compound; space group; theory; result
CrMnMg6O8; P4/mmm; r2SCAN+U; "imaginary part of the interband dielectric function at 0.5 eV 1.4; imaginary part of the interband dielectric function at 0.75 eV 2.4; imaginary part of the interband dielectric function at 1 eV 1.9; imaginary part of the interband dielectric function at 1.25 eV 0.74; imaginary part of the interband dielectric function at 1.5 eV 0.36; imaginary part of the interband dielectric function at 2 eV 0.18"
Mn3Si4; I4/mmm; r²SCAN; "imaginary part of the interband dielectric function at 0.5 eV 17; imaginary part of the interband dielectric function at 0.75 eV 12; imaginary part of the interband dielectric function at 1 eV 11; imaginary part of the interband dielectric function at 1.25 eV 12; imaginary part of the interband dielectric function at 1.5 eV 9.7; imaginary part of the interband dielectric function at 2 eV 17"
ZrPd2Pt8; C2/m; r²SCAN; "imaginary part of the interband dielectric function at 0.5 eV 151; imaginary part of the interband dielectric function at 0.75 eV 101; imaginary part of the interband dielectric function at 1 eV 73; imaginary part of the interband dielectric function at 1.25 eV 57; imaginary part of the interband dielectric function at 1.5 eV 42; imaginary part of the interband dielectric function at 2 eV 26"
AlInMo4C2; P-6m2; r²SCAN; "imaginary part of the interband dielectric function at 0.5 eV 34; imaginary part of the interband dielectric function at 0.75 eV 22; imaginary part of the interband dielectric function at 1 eV 21; imaginary part of the interband dielectric function at 1.25 eV 28; imaginary part of the interband dielectric function at 1.5 eV 33; imaginary part of the interband dielectric function at 2 eV 11"
Ga3Ca3Si2; Cmcm; r²SCAN; "imaginary part of the interband dielectric function at 3 eV 15; imaginary part of the interband dielectric function at 5 eV 7.0"
Sn2Pt2Sr; C2/m; r²SCAN; "imaginary part of the interband dielectric function at 0.5 eV 36; imaginary part of the interband dielectric function at 0.75 eV 35; imaginary part of the interband dielectric function at 1 eV 26; imaginary part of the interband dielectric function at 1.25 eV 23; imaginary part of the interband dielectric function at 1.5 eV 20; imaginary part of the interband dielectric function at 2 eV 16"
CuY2Ge6; Amm2; r²SCAN; "imaginary part of the interband dielectric function at 3 eV 16; imaginary part of the interband dielectric function at 5 eV 8.0"
Sc4CS; Imma; r²SCAN; "imaginary part of the interband dielectric function at 3 eV 7.9; imaginary part of the interband dielectric function at 5 eV 6.5"